r2SCAN+D3(BJ) predicts that silicon replacing indium (Si_In) (8-fold site) in Ca3 In3 Zn8 in C2/m (1 in every 6 substituted) has a mean density of states in a window of roughly ±0.4 eV centred on E_F of 0.350 states/eV per atom. PBEsol predicts that Ir substituting for Pt in MgLaPt in P4/nmm (1 in 8) has a mean density of states in a window of roughly ±0.4 eV centred on E_F of 0.655 states/eV per atom. BEEF-vdW predicts that bismuth replacing tin (Bi_Sn) (site 3 of 5) in Ge1 Si6 Sn5 in Cm (1 in every 15 substituted) has a mean density of states in a window of roughly ±0.4 eV centred on E_F of 0.173 states/eV per atom. PBEsol predicts that ruthenium replacing iron (Ru_Fe) in Fe1 Ir1 Pt1 V1 in Pmmm (1 in every 8 substituted) (remark: doubtful) has a mean density of states in a window of roughly ±0.4 eV centred on E_F of 0.828 states/eV per atom, a spin polarization around the Fermi energy of -30.94 %, a total magnetic moment per cell of 10.12 Bohr magnetons and a largest on-site spin moment of 2.261 Bohr magnetons. rSCAN predicts that copper replacing platinum (Cu_Pt) in Ag3 Pt1 in Pm-3m (1 in every 8 substituted) has a mean density of states in a window of roughly ±0.4 eV centred on E_F of 0.263 states/eV per atom. HISS predicts that a neutral molybdenum antisite on the palladium site (Mo_Pd) (next to 2 Mg, 2 Mo and 8 Pd) in Mg1 Mo1 Pd6 in P4/mmm (supercell size: 32 atoms) has a mean density of states in a window of roughly ±0.4 eV centred on E_F of 0.316 states/eV per atom. rev-vdW-DF2 gives a neutral Ba vacancy (12-fold site) in Ba3Nb2S7 in I4/mmm (24-atom cell) (remark: doubtful: the average over energy may be far from the value at the Fermi level itself, and can even change the other way) a mean density of states in a window of roughly ±0.4 eV centred on E_F of 0.266 states/eV per atom. BEEF-vdW gives B4 Ir3 Rh3 Sc2 in P2/m a mean density of states in a window of roughly ±0.4 eV centred on E_F of 0.422 states/eV per atom. r2SCAN gives iron monosilicide (FeSi) in Pm-3m a mean density of states in a window of roughly ±0.4 eV centred on E_F of 0.456 states/eV per atom. HSE12+SOC predicts that Ru substituting for Ir in Ti3IrO in Cmcm (1 in 6) has a mean density of states in a window of roughly ±0.4 eV centred on E_F of 0.377 states/eV per atom. rev-vdW-DF2 gives a neutral selenium antisite on the tin site (Se_Sn) in Hg1 Se1 Sn1 in Cmme (supercell size: 24 atoms) (remark: doubtful: the cell's symmetry or starting geometry may have kept it from a lower structure) a mean density of states in a window of roughly ±0.4 eV centred on E_F of 0.277 states/eV per atom. PBEsol predicts that a neutral silver vacancy (V_Ag) (next to 3 Ag, 8 Ca and 3 Rh) in Ag3 Ca4 Rh1 in R-3m (supercell size: 32 atoms) has a mean density of states in a window of roughly ±0.4 eV centred on E_F of 0.510 states/eV per atom.